First-principles data

m-zirconium oxide, Y incorporated on the Zr sublattice, charge +1, spin 1, about C1 symmetry, nucleus: Zr with 7 O at 2.09 to 2.17 Å, 2.17 Å from the atom with the most spin by PBEsol on HSE06 geometries (remark: a lower, rearranged state exists; the sign means little, as η is near 1) => e²qQ/h (⁹¹Zr) 20.0 MHz
zirconium orthosilicate in I4_1/amd, complex formed by Al incorporated on the Si sublattice and an interstitial H atom, charge +1, spin 1/2, about C1 symmetry, nucleus: Zr with 8 O at 2.06 to 2.32 Å, 2.23 Å from the atom with the most spin by hybrid DFT (HSE06) => e²qQ/h (⁹¹Zr) -18.4 MHz, EFG asymmetry parameter η 0.64, N↑ − N↓ in the atom's Voronoi cell -0.010 electrons, N_s↑ − N_s↓ in the atom's PAW sphere -0.002 electrons, p-orbital spin population in the atom's PAW sphere -0.001 electrons, d contribution to the site's PAW-sphere spin magnetisation -0.008 electrons
ordered Hf0.5Zr0.5O2 in Pc, complex formed by Si incorporated on the Hf sublattice and W incorporated on the Hf sublattice, polar orthorhombic phase, Hf and Zr in alternate (001) planes, charge 0, spin 1, about C1 symmetry, nucleus: Zr with 7 O at 2.11 to 2.30 Å, 3.36 Å from the atom with the most spin by PBEsol on HSE06 geometries (remark: not checked against measurements) => e²qQ/h (⁹¹Zr) -39.7 MHz
alpha-quartz SiO2 in P3221, Ga on Si's site next to Zr on Si's site, charge 0, spin 1/2, about C1 symmetry, nucleus: Zr with 4 O at 1.90 to 2.05 Å, part of the defect, 2.05 Å from the atom with the most spin by r²SCAN on HSE06 geometries (remark: HSE06, which gave the structure, may spread the hole too far) => e²qQ/h (⁹¹Zr) 20.6 MHz, N↑ − N↓ in the atom's Voronoi cell -0.009 electrons
corundum (aluminium oxide), complex formed by Cl incorporated on the O sublattice and Zr incorporated on the Al sublattice, charge +1, spin 1/2, about C1 symmetry, nucleus: Zr with 5 O at 2.01 to 2.27 Å and 1 Cl at 2.39 Å, part of the defect and with the most spin by PBEsol on HSE06 geometries (remark: not checked against measurements) => e²qQ/h (⁹¹Zr) -72.2 MHz
wurtzite aluminum nitride in P6_3mc, complex formed by Sc incorporated on the Al sublattice and Zr incorporated on the Al sublattice, charge -1, spin 1, about Cs symmetry, nucleus: Zr with 5 N at 2.09 to 2.71 Å, part of the defect and with the most spin by DD-PBE0 on HSE06 geometries (remark: not checked against measurements) => e²qQ/h (⁹¹Zr) -29.1 MHz